DFT results

HSE06 on r2SCAN geometries predicts that a Ga atom (bonded to 4 O; 3.00 Å from the defect) at interstitial H (charge +1; as a hydroxyl; nearest metals In at 2.6 Å, In at 2.7 Å, In at 2.8 Å, Ga at 2.8 Å and Zn at 2.9 Å) in amorphous InGaZnO4 (cooled at 270 K/ps) (remark: such values missed their lab check; a learned potential made the glass; includes a lasting rearrangement of the glass) has a ⁷¹Ga NMR quadrupolar coupling parameter C_Q of 20.9 MHz.